Computed values

| Crystal | System | Theory | Remark | Result |
|---|---|---|---|---|
| Ga on Hf's site near the interface of amorphous HfO2 on amorphous InGa3Zn2O8 | 6.1 Å into the amorphous HfO2 from interface 1, at a site bonded to 7 O | TASK | one site in one model; the glass itself may hold the carrier; includes a wider rearrangement of the stack; involves a charge at which the stack's own anions bond to each other; the same calculation in HSE06 missed its lab check | E(+2/+1) − E$_{V}$, with E$_{V}$ of amorphous InGa$_{3}$Zn$_{2}$O$_{8}$ 0.61 eV; E(+1/-1) − E$_{V}$, with E$_{V}$ of amorphous InGa$_{3}$Zn$_{2}$O$_{8}$ 0.76 eV |
| O-site C near the a-Al$_{2}$O$_{3}$/a-InGa$_{3}$Zn$_{2}$O$_{8}$ interface | distance from interface 1 into the amorphous InGa$_{3}$Zn$_{2}$O$_{8}$: 1.0 Å | TASK | one site in one model; a metastable level in HSE06; a nearby site is lower; a lower state of another sort isn't counted; includes a wider rearrangement of the stack; an unsure charge correction; the same calculation in HSE06 missed its lab check | E(+4/+3) − E$_{V}$, with E$_{V}$ of amorphous InGa$_{3}$Zn$_{2}$O$_{8}$ 1.69 eV |